formula, space group, case, theory, result
Ta3Sn, Pm-3n, "cadmium replacing tin, 1 in every 8 substituted", MS0, density of states within about 0.4 eV of the Fermi level 1.018 states/eV per atom
lacunar spinel V4GeSe8, F-43m, -, BLYP, net magnetic moment 0.33 μB per atom